DFT results

We ran rev-vdW-DF2 on a bilayer of α-In2Se3-type In2Te3 (fourfold side down) on α-In2Se3-type In2Te3 (fourfold side up) in AcBbA CbBaC stacking (stacking sequence read from the bottom up, capital letters denote anions) (remark: not checked against measurements; sensitive to the choice of valence shells) and found that its energy relative to AcBbA BaAcB stacking is -15.88 meV per unit cell and its interlayer spacing between the facing atomic planes is 3.136 Å.